Computed values

Q: What does LDA+U give for an isolated sheet of MnSeF (P3m1) (3 layers)?
A: The magnetic moment per atom is 1.36 Bohr magnetons per atom.